When wurtzite-stannite HgCu2SiS4 is calculated with optPBE-vdW (remark: doubtful: it includes the strain energy of another functional's geometry), the formation energy is -0.5 eV/atom. We ran rVV10 on hexagonal Al3Co (space group P6_3/mmc) (remark: doubtful: it includes the strain energy of another functional's geometry) and found that its formation energy is -0.4 eV/atom. As measured, Al3Co (phase not stated) has a formation enthalpy of -0.395 eV/atom (298 K). When a (100)-oriented tetragonal AlNi2Ti2 surface (space group P4/mbm) (d_slab = 10.1 Å) is calculated with PBEsol, the surface energy is 2.6 J/m2. We ran r2SCAN on a (001)-oriented cubic Ba2P surface (space group Fd-3m) (d_slab = 9.8 Å) and found that its mean distance to the nearest neighbour is 3.133 Å, its distance between the film's outermost nuclei is 6.992 Å and its shortest distance between two atoms is 3.089 Å. When a (001)-oriented monoclinic Bi4Pt2Rh surface (space group C2/m) (d_slab = 12.1 Å) is calculated with PET-MAD-S 1.6 (machine-learned potential), the surface energy is 1.1 J/m2. When a neutral Na vacancy in namansilite (MnNaSi2O6) (40-atom supercell) is calculated with HLE16, the net spin moment of the cell is 15 μB and the largest spin moment on one atom is 4.086 μB. We ran HSE06 on a (10-10)-oriented rhombohedral NaN3 surface (space group R-3m) (d_slab = 10.5 Å) and found that its theoretical band gap is 2.7 eV. When Cd on the Al site (site 1 of 3) in tetragonal Al5Ag (space group P4/mmm) (sublattice concentration 1/20) is calculated with LDA, the density of states within about 0.4 eV of the Fermi level is 0.388 states/eV per atom. We ran r2SCAN+rVV10 on a (001)-oriented tetragonal Ni4MgAs2 surface (space group P4_2/mnm) (d_slab = 5.5 Å) and found that its work function is 4.5 eV. When rhombohedral Ga3Zn3Hf (space group R-3m) is calculated with HSEsol, the volume is 18 Å³/atom. We ran vdW-DF2 on monoclinic ZnY2GeN4 (space group Pm) and found that its theoretical widest gap near the Fermi level is 0.668 eV and its theoretical gap between filled and empty levels is 0.668 eV. We ran PBEsol on a neutral Sr vacancy in triclinic SrGe2O5 (space group P-1) (48-site supercell, all Δμ = 0 relative to the elemental phases) and found that its formation energy is 10.1 eV.